First-principles data

At the r²SCAN+rVV10 level, hexagonal 2H-MoSe₂ (P63/mmc) with Se sites 1% occupied by O (3.2×10²⁰ dopants/cm³) (bulk layered crystal, periodic array of neutral dopants, at the undoped r2SCAN+rVV10 lattice, site symmetry 3m) (remark: not checked against measurements) shows a ⟨dNN⟩ around O of 2.066 Å, a distance of O from the ideal lattice position of 0.69 Å and an average first-nearest-neighbor (1NN) distance at the host site prior to substitution of 2.530 Å.